Calculations on CoNi₇B₄ (Cmm2, orthorhombic) with optB86b-vdW (remark: doubtful: it includes the strain energy of another functional's geometry) yield a ΔH_f of -0.29 eV per atom. With SevenNet-0 (machine-learned potential), we obtain for MgTaPd₆ (P4/mmm, tetragonal) a ΔH_f of -0.54 eV per atom. With HSE06 hybrid DFT, we obtain for OsP₄ (C222₁, orthorhombic) a ΔH_f of -0.48 eV per atom. With r2SCAN meta-GGA, we obtain for TiMoHfO₉ (P4mm, tetragonal) a ΔH_f of -1.94 eV per atom. Calculations on ZrTi₃Bi₂P₂ (P3m1, trigonal) with r2SCAN meta-GGA yield a ΔH_f of -0.91 eV per atom. With SevenNet-0 (machine-learned potential), we obtain for TlLi₂BiCl₆ (R3̄, rhombohedral) a ΔH_f of -1.42 eV per atom. Calculations on C₆H₈Ga₂O₄ (P1̄, triclinic) with rVV10 yield a ΔH_f of -0.63 eV per atom. With r2SCAN+D3(BJ)-ATM, we obtain for Pd4In3 (R-3) (remark: doubtful: it includes the strain energy of another functional's geometry) a ΔH_f of -0.58 eV per atom. With DFT (PBEsol), we obtain for Co₂FeB₂ (P4/mbm, tetragonal) a ΔH_f of -0.24 eV per atom. Calculations on La₂AuCdSi₂ (P6̄m2, hexagonal) with r2SCAN meta-GGA yield a ΔH_f of -0.75 eV per atom. Calculations on Sr₂NiO₃Br (P4/nmm, tetragonal) with r2SCAN meta-GGA yield a ΔH_f of -2.27 eV per atom. With DFT (PBEsol), we obtain for PbSnZn₂Se₄ (R3m, rhombohedral) a ΔH_f of -0.42 eV per atom. With MACE-MPA-0+D3(BJ) (machine-learned potential), we obtain for C₆H₁₈N₈O₆S₂ (P1̄, triclinic) a ΔH_f of -0.69 eV per atom. Calculations on CaWF6 (Fm-3m) with MS2 (remark: doubtful: it includes the strain energy of another functional's geometry) yield a ΔH_f of -2.71 eV per atom. Calculations on Pd₂HfGe₂ (I4/mmm, tetragonal) with rVV10 yield a ΔH_f of -0.32 eV per atom. With PBEsol+D3, we obtain for InSbS₃Se (P1, triclinic) (remark: doubtful: it includes the strain energy of another functional's geometry) a ΔH_f of -0.24 eV per atom. With MACE-MPA-0 (machine-learned potential), we obtain for Ti₃Ru₄Pt₂Al₃ (P3̄m1, trigonal) a ΔH_f of -0.90 eV per atom. Calculations on CeIn₂ (Cmmm, orthorhombic) with SevenNet-l3i5 (machine-learned potential) yield a ΔH_f of -0.37 eV per atom. With HSE06 hybrid DFT, we obtain for Zr4C2SbS (P-6m2) a ΔH_f of -1.25 eV per atom. Calculations on C₂N₂S₃ (Pnma, orthorhombic) with DFT (PBEsol) (remark: doubtful: it includes the strain energy of another functional's geometry) yield a ΔH_f of 0.44 eV per atom. Calculations on Pb₂AlBiO₆ (I4/m, tetragonal) with DFT (PBEsol) yield a ΔH_f of -1.51 eV per atom. Calculations on CaZrN₂ (P4/nmm, tetragonal) with PET-OMat-S (machine-learned potential) yield a ΔH_f of -1.42 eV per atom. Calculations on SrCu₂SiS₄ (I4̄2m, tetragonal) with MACE-MPA-0 (machine-learned potential) (remark: doubtful: it relaxed to a cell whose proportions differ from the given one's by over 8%) yield a ΔH_f of -0.88 eV per atom. Calculations on CuSn₃ (Pm3̄m, cubic) with DFT-LDA (remark: doubtful: it includes the strain energy of another functional's geometry) yield a ΔH_f of 0.34 eV per atom.